Calculated properties

## SnSi7C8 (space group #160), (0001)-plane biaxial strain: +1%
PET-OMat-S+D3(BJ) (machine-learned potential) results
energy relative to the unstrained cell: 3.376 meV/atom
mean in-plane stress, positive in tension: 4.914 GPa

## Sn4S5Se3, two-dimensional crystal, +1% in-plane uniaxial strain perpendicular to the shortest lattice vector, other dimensions fixed
DFT (LDA) results
energy relative to the unstrained cell: 0.710 meV/atom
uniaxial stress, positive in tension: 0.719 N/m

## LiAgSe (space group P4/nmm), +2% biaxial strain in the (001) plane, other dimensions held
revTPSS results
energy relative to the unstrained cell: 2.320 meV/atom
mean in-plane stress, positive in tension: 2.205 GPa

## h-BN (space group #194), -0.8% axial strain in the [11-20] direction
GFN1-xTB (tight binding) results
energy relative to the unstrained cell: 1.433 meV/atom
uniaxial stress, positive in tension: -6.312 GPa

## ilmenite-type MnSnO3, shear strain of +1.5% between the [11-20] and [0001] directions
SevenNet-l3i5 (machine-learned potential) results
remark: not the ground state
energy relative to the unstrained cell: 0.314 meV/atom
shear stress: 0.535 GPa

## stannite Cu2CdGeSe4 (space group I-42m), -1.2% biaxial strain in the (001) plane
DFT (r2SCAN) results
energy relative to the unstrained cell: 1.638 meV/atom
mean in-plane stress, positive in tension: -0.900 GPa

## LiNbO2S (space group Cc), +2.25% biaxial strain in the (001) plane, other dimensions held
SevenNet-0 (machine-learned potential) results
energy relative to the unstrained cell: 6.213 meV/atom
mean in-plane stress, positive in tension: 2.975 GPa

## ZrSe2, two-dimensional crystal, uniaxial strain of -1.2% parallel to the shortest primitive vector
DFT (PBE) results
energy relative to the unstrained cell: 1.212 meV/atom
uniaxial stress, positive in tension: -0.769 N/m

## ZrS2, two-dimensional crystal, uniaxial strain ε_yy = +1.2%, y in-plane and ⊥ shortest lattice vector
DFT (LDA) results
energy relative to the unstrained cell: 1.335 meV/atom
uniaxial stress, positive in tension: 0.947 N/m

## Hf2Ge (space group I4/mcm), +2% biaxial strain in the (001) plane
DFT (PBE) results
remark: doubtful
energy relative to the unstrained cell: 12.44 meV/atom

## Bi3Te2Se (space group #156), uniaxial strain ∥ [1-100]: -4.5%, transverse dimensions constant
DFT (LDA) results
energy relative to the unstrained cell: 19.36 meV/atom
uniaxial stress, positive in tension: -4.615 GPa

## Hg2ZnTe3 (space group #44), (010)-plane biaxial strain: +1.5%
DFT (LDA) results
energy relative to the unstrained cell: 3.431 meV/atom
mean in-plane stress, positive in tension: 1.194 GPa

## Mo2S2SeTe (space group P3m1), -2% uniaxial strain along [11-20]
PBE+D3(BJ) results
energy relative to the unstrained cell: 4.979 meV/atom
uniaxial stress, positive in tension: -4.052 GPa

## GaAl2As3 (space group I-4m2), +2% biaxial strain in the (001) plane, other dimensions held
GFN1-xTB (tight binding) results
energy relative to the unstrained cell: 7.325 meV/atom
mean in-plane stress, positive in tension: 2.513 GPa

## NbP (space group #109), +0.8% axial strain in the [110] direction
PET-OMAD-S (machine-learned potential) results
energy relative to the unstrained cell: 0.950 meV/atom
uniaxial stress, positive in tension: 2.524 GPa

## AuCoSn2 (space group P3m1), +1% biaxial strain in the (0001) plane
DFT (PBEsol) results
energy relative to the unstrained cell: 1.513 meV/atom
mean in-plane stress, positive in tension: 1.518 GPa